Formula & Space group & Functional & ρ [g/cm3] & Energy relative to competing phases [meV/atom] \\
\hline
Cd$_{7}$Cu$_{16}$PbSi$_{8}$S$_{32}$ & Cm, no. 8 & HSE06 & 4.30 & 5 \\